Calculated properties

a-InGaZnO$_4$ cooled at a rate of 270 × 10¹² K/s, Zn atom (bonded to 4 O; 2.81 Å from the defect) at an O vacancy (charge +2; the missing O was bonded to 2 In and 1 Ga; nearest metals In at 2.6 Å, In at 2.6 Å, Zn at 2.8 Å, In at 2.9 Å and Ga at 3.1 Å) / LAK on r²SCAN geometries (remark: such values missed their lab check; a learned potential made the glass) / QCC C_Q for Zn-67: 23.4 MHz
amorphous In-Zn oxide (In:Zn = 1:5), Zn atom (bonded to 4 O at 1.94 to 1.98 Å) (the lower in coupling of 2 such), defect-free, quenched sample 1 / r²SCAN (remark: such values missed their lab check; a learned potential made the glass) / QCC C_Q for Zn-67: -11.3 MHz / EFG asymmetry parameter η: 0.33
In-Ga-Zn oxide (amorphous, 1:1:2 metal atomic ratio), Zn atom (bonded to 4 O; 3.18 Å from the defect) at interstitial H (charge +1; as a hydroxyl; nearest metals Zn at 2.2 Å, Zn at 2.4 Å, Zn at 2.5 Å, Ga at 2.5 Å and In at 2.7 Å) / HSE06 on r²SCAN geometries (remark: such values missed their lab check; a learned potential made the glass) / QCC C_Q for Zn-67: -29.8 MHz
In-Ga-Zn oxide (amorphous, 1:1:4 metal atomic ratio), Zn atom (bonded to 4 O; 2.12 Å from the defect) at an O vacancy holding two H (charge 0; as two H on metals; the missing O was bonded to 4 Zn; nearest metals Zn at 1.9 Å, Zn at 2.0 Å, Zn at 2.1 Å, Zn at 2.1 Å and Zn at 3.7 Å) / LAK on r²SCAN geometries (remark: such values missed their lab check; a learned potential made the glass; includes a lasting rearrangement of the glass) / QCC C_Q for Zn-67: 19.6 MHz
amorphous oxide of In and Zn in the atomic ratio 1:1, Zn atom (bonded to 4 O at 1.93 to 2.04 Å), defect-free, quenched sample 3 / r²SCAN with semicore states (remark: such values missed their lab check; a learned potential made the glass) / QCC C_Q for Zn-67: -16.5 MHz
amorphous In-Zn oxide (In:Zn = 1:2), Zn atom (bonded to 5 O; 2.85 Å from the defect) at an O vacancy holding one H (charge -1; as H on metal; the missing O was bonded to 4 In; nearest metals In at 1.9 Å, In at 2.2 Å, In at 2.3 Å, In at 2.7 Å and Zn at 2.9 Å) / HSE06 on r²SCAN geometries (remark: such values missed their lab check; a learned potential made the glass; it may ionize in a larger cell; metals trap two of the electrons, and in HSE06 such forms are almost never as stable as charge +1) / QCC C_Q for Zn-67: 13.7 MHz
amorphous In-Ga-Zn oxide (In:Ga:Zn = 4:2:3), Zn atom (bonded to 4 O; 2.54 Å from the defect) at an O vacancy holding two H (charge +2; as one H on metal and a hydroxyl; the missing O was bonded to 2 In and 2 Ga; nearest metals Ga at 1.8 Å, Ga at 2.2 Å, In at 2.4 Å, In at 2.5 Å and Zn at 3.5 Å) / r²SCAN (remark: such values missed their lab check; a learned potential made the glass) / QCC C_Q for Zn-67: -19.5 MHz / EFG asymmetry parameter η: 0.38
In-Ga-Zn oxide (amorphous, 1:3:6 metal atomic ratio), Zn atom (bonded to 5 O; 2.75 Å from the defect) at interstitial H (charge -1; as a hydroxyl; nearest metals Ga at 2.4 Å, Zn at 2.5 Å, Zn at 2.6 Å, Zn at 2.7 Å and Ga at 2.9 Å) / HSE06 on r²SCAN geometries (remark: such values missed their lab check; a learned potential made the glass; metals trap two of the electrons, and in HSE06 such forms are almost never as stable as charge +1; includes a lasting rearrangement of the glass) / QCC C_Q for Zn-67: 10.3 MHz
amorphous oxide of In and Zn in the atomic ratio 1:3, Zn atom (bonded to 4 O at 1.91 to 2.19 Å), defect-free, quenched sample 4 / LAK on r²SCAN geometries (remark: such values missed their lab check; a learned potential made the glass) / QCC C_Q for Zn-67: -26.9 MHz
In-Ga-Zn oxide (amorphous, 1:3:2 metal atomic ratio), Zn atom (bonded to 4 O at 1.89 to 2.02 Å), defect-free, quenched sample 7 / r²SCAN (remark: such values missed their lab check; a learned potential made the glass) / QCC C_Q for Zn-67: -21.3 MHz / EFG asymmetry parameter η: 0.24
In-Ga-Zn oxide (amorphous, 3:1:2 metal atomic ratio), Zn atom (bonded to 4 O; 3.64 Å from the defect) at an O vacancy (charge +2; the missing O was bonded to 1 In, 1 Ga and 2 Zn; nearest metals Zn at 2.3 Å, In at 2.7 Å, Zn at 2.7 Å, Ga at 2.9 Å and Ga at 3.3 Å) / r²SCAN (remark: such values missed their lab check; a learned potential made the glass) / QCC C_Q for Zn-67: -18.5 MHz / EFG asymmetry parameter η: 0.49
In-Ga-Zn oxide (amorphous, 2:1:2 metal atomic ratio), Zn atom (bonded to 4 O; 3.65 Å from the defect) at an O vacancy holding one H (charge +1; as H on metal; the missing O was bonded to 2 Ga and 1 Zn; nearest metals Ga at 1.8 Å, Zn at 2.1 Å, Ga at 2.3 Å, Zn at 2.9 Å and In at 3.2 Å) / LAK on r²SCAN geometries (remark: such values missed their lab check; a learned potential made the glass; the sign means little, as η is near 1) / QCC C_Q for Zn-67: -14.0 MHz